DFT results

We ran PBE0-D3(BJ)/SMD//B3LYP-D4 on the rupture of the Si–N bond of Si(NHSiH₃)₃-NH₂ (a molecular model of silicon nitride) by the OH⁻ anion together with the N(CH₃)₄⁺ cation in water (3 further explicit waters, etchant at 1 mol/L, its parts already together, associative path) (remark: this method missed its lab check) and found that its Gibbs energy of the reactant complex relative to the separated reactants (25 °C) is 17.3 kJ/mol, its Gibbs energy of the first transition state relative to the separated reactants (Si-O forms, 25 °C) is 50.7 kJ/mol, its Gibbs energy of the first intermediate relative to the separated reactants (adduct, 25 °C) is 21.9 kJ/mol, its Gibbs energy of the second transition state relative to the separated reactants (H transfer, 25 °C) is 36.0 kJ/mol, its Gibbs energy of the second intermediate relative to the separated reactants (adduct, 25 °C) is 8.9 kJ/mol and its Gibbs energy of the third transition state relative to the separated reactants (Si-N breaks, 25 °C) is 11.4 kJ/mol. When an O atom (bonded to 3 Ga at 1.86 to 1.89 Å) (the higher in coupling of 2 such) in non-crystalline In–Ga–Zn oxide with [In]:[Ga]:[Zn] = 1:3:2 (defect-free, quenched sample 4) is calculated with HSE06 on r2SCAN geometries (remark: such values missed their lab check; a learned potential made the glass), the quadrupole coupling C_Q of ¹⁷O is 6.43 MHz. When C on O's site in HfO2 (Pca21) (charge +3, spin 1/2, on the O site with 4 Hf at a mean 2.18 Å, about C1 symmetry, nucleus: Hf with 6 O at 2.05 to 2.18 Å and 1 C at 2.35 Å, 2.35 Å from the atom with the most spin) is calculated with HSE06 hybrid DFT (remark: the electron may be partly the host's own; the isotropic part lacks core polarization), the isotropic ¹⁷⁷Hf hyperfine coupling a is 5.07 MHz and the axial ¹⁷⁷Hf hyperfine coupling b (A∥ = a + 2b) is 4.28 MHz. We ran r2SCAN + harmonic transition-state theory on an O vacancy near the interface of amorphous HfO2 on amorphous InGaZnO4 (0.1 Å into the amorphous InGaZnO4 from interface 2, total charge +1, reaction: H in the O vacancy → the vacancy + H on a nearby anion) (remark: one path at one site in one model; an end point may not be fully relaxed; the products have a lower arrangement; only H's modes are counted; no tunnelling; not checked against measurements) and found that its kinetic isotope effect on the reverse rate, hydrogen over deuterium (at 125 °C) is 5.2 and its kinetic isotope effect on the reverse rate, hydrogen over deuterium (at 400 °C) is 2.8. When Ga-site Li in beta-gallium(III) oxide (C2/m, #12) (on the Ga site with 4 O neighbours at a mean 1.84 Å, net spin 2 μB at charge 0 and 1 μB at charge -1) is calculated with HISS (remark: such values missed their lab check), the emission width at 0 K (electron capture at charge 0) is 0.62 eV. When a single Ta-for-Co substitution 0.1 Å under the mixed Co–Si termination of CoSi(100) is calculated with rev-vdW-DF2 (remark: this method missed its lab check on pure metals), the segregation energy (from the like site 4.3 Å deep, negative if this site is favored) is -0.98 eV. When (diisopropylamino)silane adsorbed on amorphous Si₃N₄ film surface with NH₂ and NH site densities of 4.3 and 4.3 nm⁻², respectively (1.16 nm² cell) is calculated with transition-state theory on rev-vdW-DF2//r2SCAN+rVV10 (remark: not checked against measurements; one patch of a glass that a learned potential made; the slab has a lower form), the log10 of the rate constant of molecular desorption in s⁻¹ (150 °C) is 12.0. When an O atom (bonded to 1 In, 1 Ga and 1 Zn; 3.55 Å from the defect) at interstitial H (charge -1; as a hydroxyl; nearest metals Ga at 2.4 Å, Ga at 2.4 Å, Zn at 2.6 Å, Zn at 3.1 Å and Zn at 3.1 Å) in glassy InGaZnO₄ is calculated with r2SCAN meta-GGA (remark: not checked against measurements; a learned potential made the glass; metals trap two of the electrons, and in HSE06 such forms are almost never as stable as charge +1; includes a lasting rearrangement of the glass; without the cell's charged background, about 0.2 eV higher per unit of positive charge; with the core hole its sign may differ), the initial-state O 1s binding-energy shift (relative to its element's mean in the defect-free film) is -0.69 eV and the initial-state O 1s binding-energy shift (relative to the same atom without the defect) is -0.08 eV.